When Mg2AsN3 [No. 36] is calculated with DD-r2SCANH, the calculated band gap is 4.93 eV.
We ran HLE16 on CuNbO3 [P21/c] (+2% biaxial strain in the (001) plane, other dimensions held) and found that its onset energy of strong light absorption (abs. coeff. 10/μm) is 1.530 eV, its optical reflectivity at a wavelength of 589 nm is 32.81 %, its index of refraction at 589 nm is 2.976, its optical constant k at λ = 589 nm is 1.382, its index of refraction at 193 nm is 1.367 and its optical constant k at λ = 193 nm is 0.956.
We ran PET-OMat-S (machine-learned potential) on Zr2PtNi3Si4 [No. 115] and found that its lowest optical phonon frequency at Γ (imaginary shown as negative) is 87.97 cm-1.
When Mg2Zn3S2Te3 [No. 160] is calculated with DFT-HSE06, the calculated minimum direct band gap is 1.610 eV.